Computed values

crystal & space group & system & method & remark & quadrupole interaction constant eQV_zz/h for zirconium-91 [MHz] & Voronoi atomic spin population ρ [electrons] \\
\hline
monoclinic ZrO$_{2}$ & P2$_{1}$/c, no. 14 & F–N complex (F$_{O}$–N$_{O}$), charge +1, spin 1/2, on the O site with 3 Zr at a mean 2.09 Å and the O site with 3 Zr at a mean 2.09 Å, about C1 symmetry, nucleus: Zr with 5 O at 2.04 to 2.23 Å, 1 F at 2.20 Å and 1 N at 2.20 Å, 2.2 Å from the atom with the most spin & r²SCAN on HSE06 geometries & this charge is never the stable one & -36.2 & -0.011 \\